Calculated properties

r2SCAN+rVV10 run on Nb2Mn3Ir (space group P63/mmc), neutral Ir-on-Mn antisite, 36-atom cell finished: calculated E_gap (HOMO-LUMO) = 0.000 eV
HLE17 run on YSc3C2S2 (space group P3m1), neutral C-on-S antisite (next to 3 Sc and 3 Y), 32-atom cell finished: calculated E_gap (HOMO-LUMO) = 0.000 eV
PBEsol0 run on M-carbon (C) (space group C2/m), neutral vacancy (site 4 of 4), 32 atoms/cell finished: calculated E_gap (HOMO-LUMO) = 2.205 eV, cell spin magnetic moment = 2 Bohr magnetons, maximum atom-resolved spin moment = 0.442 Bohr magnetons
PBEsol run on triclinic Pb4Sn2Se3Te3 (space group P1), neutral antisite tellurium on the selenium sublattice (site 2 of 3), 24 atoms/cell finished: calculated E_gap (HOMO-LUMO) = 0.149 eV
LDA run on pyrite-type RuSe2, neutral selenium vacancy, 24 atoms/cell finished: calculated E_gap (HOMO-LUMO) = 0.131 eV
r2SCAN run on Ga4As3Sb (space group Cm), Te substituting for Sb (site 2 of 2), 1 in 6 finished: calculated E_gap (HOMO-LUMO) = 0.000 eV
PBEsol run on zinc-blende InSb, mercury atom occupying an indium lattice site, 1 in every 16 substituted finished: calculated E_gap (HOMO-LUMO) = 0.000 eV
r2SCAN-L run on monoclinic ordered Hf0.75Ti0.25O2 (space group Pm), phosphorus atom occupying an oxygen lattice site (site 4 of 8), 1 in every 32 substituted finished: calculated E_gap (HOMO-LUMO) = 0.374 eV
LDA run on monoclinic HfPt3S2Se6 (space group Cm), neutral selenium vacancy (site 4 of 6), 24 atoms/cell finished: calculated E_gap (HOMO-LUMO) = 0.000 eV
PBE0 run on RaCuB2O5 (space group C2), Fe substituting for Cu, 1 in 6 finished: calculated E_gap (HOMO-LUMO) = 2.719 eV, cell spin magnetic moment = 9 Bohr magnetons, maximum atom-resolved spin moment = 3.483 Bohr magnetons
MS0 run on tetragonal KNaMg2Bi2 (space group P4mm), neutral magnesium vacancy, 24 atoms/cell finished: calculated E_gap (HOMO-LUMO) = 0.000 eV
PBEsol run on Y15PbN16 (space group Im-3m) finished: calculated E_gap (HOMO-LUMO) = 0.000 eV